First-principles data

chalcopyrite AISe (space group I-42d, no. 122), point defect Pb(Ag), 1-in-8 replacement; r²SCAN; substitutional energy: 0.77 eV
Be4NiSi (space group F-43m, no. 216), point defect Zn(Be), 1-in-16 replacement; PET-OMat-S (machine-learned potential); substitutional energy: 1.08 eV
C15 CaRh2, point defect Pd(Rh), 1-in-16 replacement; MACE-MPA-0 (machine-learned potential); substitutional energy: -0.39 eV
S2ScSi2V (space group P4mm, no. 99), point defect Cr(V), 1-in-4 replacement; PW91 (remark: doubtful: it includes the strain energy of another functional's geometry); substitutional energy: 1.17 eV